DFT results

CH3OH* dissociation to CH2OH* + H* on O/Ru(0001) with 5.9 O atoms/nm², slab cell with a surface area of 1.02 nm²; harmonic transition-state theory on r2SCAN+rVV10//rev-vdW-DF2 (remark: the same calculation in rev-vdW-DF2 missed its lab check on clean surfaces' barriers; the barrier may be too high, as the path starts above the reactants' lowest state; any barrier to entering the layer is left out); log10 of the reaction probability per collision from the gas (300 °C, if the layer doesn't block it): -2.7
*N2H4 → *NH2NH + *H on (CH3)3CN*-precovered Mo(321), 3.0 (CH3)3CN* nm⁻², slab cell with a surface area of 1.67 nm²; harmonic transition-state theory on optB88-vdW//rev-vdW-DF2 (remark: the same calculation in rev-vdW-DF2 missed its lab check on clean surfaces' barriers; the layer has a lower arrangement that the search missed; the search may have missed a lower arrangement of the layer; any barrier to entering the layer is left out); log10 of the reaction probability per collision from the gas (300 °C, if the layer doesn't block it): 0.0